DFT results

Task: estimate the r2SCAN+rVV10 result for orthorhombic BaMgPd (space group Cmcm).
Answer: density of electronic states at εF 0.59 per eV per atom

Q: What does r2SCAN meta-GGA give for tetragonal Na2O7SrTa2 (space group I4/mmm)?
A: The E_f is -2.96 eV/atom.

Q: What does r2SCAN+rVV10 give for MnSn5Se6 (space group C2/m)?
A: The bulk-to-shear modulus ratio is 1.91, the speed of sound (longitudinal) is 3.83 km/s, the vt is 2.13 km/s, the Debye-averaged speed of sound is 2.37 km/s, the Debye temperature (ΘD) is 238 K and the minimum lattice thermal conductivity is 0.51 W m-1 K-1.

Task: estimate the r2SCAN+rVV10 result for triclinic KRbSSe2Sn (space group P-1).
Answer: ΔE_hull 5 meV atom⁻¹, E_coh 3.36 eV/atom, theoretical density 3.66 g/cm^3 and formation energy per atom including spin-orbit coupling -1.072 eV/atom

Q: What does r2SCAN meta-GGA give for hexagonal La3Pb3PdPt2 (space group P-62m)?
A: The reflection dip wavelength λ_dip is 430 nm and the dip reflectance is 43 %.

Task: estimate the HSE06 hybrid DFT result for tetragonal CdCr2O8Pa (space group I-4m2).
Answer: computed electronic band gap 1.90 eV

Task: estimate the r2SCAN meta-GGA result for monoclinic PZnZr2 (space group P21/m).
Answer: computed electronic band gap 0.00 eV

Q: What does r2SCAN meta-GGA give for YRuSn (space group P4/nmm)?
A: The mean Bader charge on yttrium atoms is 1.64 e, the mean Bader charge on ruthenium atoms is -1.04 e and the mean Bader charge on tin atoms is -0.60 e.

Q: What does r2SCAN meta-GGA give for hexagonal AlBi2Hf3Zr3 (space group P-62m)?
A: The resistivity–mean free path product along the worst axis is 205 ×10⁻¹⁶ Ω m².

Q: What does r2SCAN meta-GGA give for orthorhombic Hf3MnN (space group Cmcm)?
A: The net spin moment is 0.00 μ_B/atom.

Q: What does r2SCAN meta-GGA give for tetragonal CoCu2Pd9 (space group P4/mmm)?
A: The minimum palladium–copper bond distance d_min is 2.71 angstrom, the minimum cobalt–palladium bond distance d_min is 2.72 angstrom and the Pd–Pd nearest-neighbor distance is 2.72 angstrom.

Task: estimate the r2SCAN meta-GGA result for orthorhombic Co3Ga2Mn (space group Cmmm).
Answer: E_f -0.20 eV/atom

Q: What does r2SCAN meta-GGA give for hexagonal Ba3Ir2LuO9 (space group P63/mmc)?
A: The electric field gradient Vzz at Lu is 2.71 ×10²¹ V/m², the Lu-site field-gradient asymmetry parameter is 0.00, the Lu quadrupolar coupling constant CQ (absolute value) is 229 MHz and the highest nuclear quadrupole resonance frequency of lutetium is 49.0 MHz.

Task: estimate the r2SCAN meta-GGA result for monoclinic O8P2SrZr (space group C2/m).
Answer: bulk modulus K 66 GPa

Task: estimate the r2SCAN meta-GGA result for YCuW2O8 (space group P-1).
Answer: bulk modulus K 98 GPa

Q: What does r2SCAN meta-GGA give for tetragonal PdRu (space group P4/nmm)?
A: The reflection dip wavelength λ_dip is 410 nm and the dip reflectance is 73 %.